DFT results

- NiCuZnAl in F-43m, (110) surface, 8.2 Å film: DFT (r2SCAN) N(E) within ~0.2 eV of E_F 0.379 states/eV per atom
- Hf2B3 in No. 63: optPBE-vdW N(E) within ~0.2 eV of E_F 0.321 states/eV per atom
- Pt2HfSi2(100) in No. 139, 7.9 Å thick film: vdW-DF-C09 N(E) within ~0.2 eV of E_F 0.472 states/eV per atom
- CrCu2Na2Te4(010) in No. 12, 7.9 Å thick film: DFT (PBEsol) N(E) within ~0.2 eV of E_F 0.310 states/eV per atom, spin polarisation near the Fermi level 57.23 %, largest local spin magnetic moment μ_spin 3.031 μB
- Ga2CuPtCa(100) in No. 119, 8.2 Å thick film: vdW-DF-cx N(E) within ~0.2 eV of E_F 0.411 states/eV per atom
- IrSc3O in No. 167: hybrid DFT (HSE06) N(E) within ~0.2 eV of E_F 0.714 states/eV per atom
- D03 PrMg3: DFT (r2SCAN) (remark: doubtful) N(E) within ~0.2 eV of E_F 2.241 states/eV per atom, average v_F 1.267 10⁵ m/s, spin polarisation near the Fermi level 84.98 %
- Zn2AuMg3 in No. 123: BEEF-vdW N(E) within ~0.2 eV of E_F 0.311 states/eV per atom
- TiNbPdZn in P4mm, (110) surface, 5.9 Å film: hybrid DFT (HSE06) N(E) within ~0.2 eV of E_F 0.580 states/eV per atom
- Co3Ni in R-3m, (11-20) surface, 6.1 Å film: vdW-DF-C09 N(E) within ~0.2 eV of E_F 1.277 states/eV per atom, spin polarisation near the Fermi level -68.37 %, largest local spin magnetic moment μ_spin 1.857 μB
- AgCu3 in P4/nmm, (100) surface, 6.8 Å film: DFT (PBEsol) N(E) within ~0.2 eV of E_F 0.295 states/eV per atom
- CuBi2O4(100) in No. 139, 5.9 Å thick film: DFT (r2SCAN) N(E) within ~0.2 eV of E_F 0.238 states/eV per atom
- VHfNbC3 in P3m1, (11-20) surface, 6.2 Å film: hybrid DFT (HSE06) N(E) within ~0.2 eV of E_F 0.311 states/eV per atom
- ScHfRhZn in P4mm, (110) surface, 6.9 Å film: r2SCAN+SOC N(E) within ~0.2 eV of E_F 0.811 states/eV per atom
- AuRh2Zr2(100) in No. 127, 3.7 Å thick film: DFT (PBEsol) N(E) within ~0.2 eV of E_F 1.277 states/eV per atom
- Cu3Au4(100) in No. 139, 5.8 Å thick film: DFT (r2SCAN) (remark: doubtful) N(E) within ~0.2 eV of E_F 0.241 states/eV per atom
- RuTi2(100) in No. 139, 4.6 Å thick film: DFT (PBEsol) N(E) within ~0.2 eV of E_F 1.476 states/eV per atom
- FeMnCaSi2 in No. 119: DFT (r2SCAN) N(E) within ~0.2 eV of E_F 0.397 states/eV per atom, spin polarisation near the Fermi level -12.51 %, largest local spin magnetic moment μ_spin 2.713 μB
- In4ScY3(110) in No. 123, 5.1 Å thick film: DFT (PBEsol) N(E) within ~0.2 eV of E_F 1.076 states/eV per atom
- IrUSi3(100) in No. 107, 8.2 Å thick film: MS-PBEl N(E) within ~0.2 eV of E_F 0.928 states/eV per atom, spin polarisation near the Fermi level 67.06 %, largest local spin magnetic moment μ_spin 2.376 μB
- Pt2Co(100) in No. 139, 6.7 Å thick film: DFT (r2SCAN) N(E) within ~0.2 eV of E_F 0.703 states/eV per atom, spin polarisation near the Fermi level -38.87 %, largest local spin magnetic moment μ_spin 2.310 μB
- FeB(100) in No. 63, 5.7 Å thick film: DFT (r2SCAN) N(E) within ~0.2 eV of E_F 0.523 states/eV per atom, spin polarisation near the Fermi level -45.63 %, largest local spin magnetic moment μ_spin 2.353 μB
- RhCu8 in I4/mmm, (110) surface, 16.1 Å film: DFT (LDA) N(E) within ~0.2 eV of E_F 0.433 states/eV per atom
- Pt4B(0001) in No. 166, 21.0 Å thick film: r2SCAN+SOC N(E) within ~0.2 eV of E_F 0.665 states/eV per atom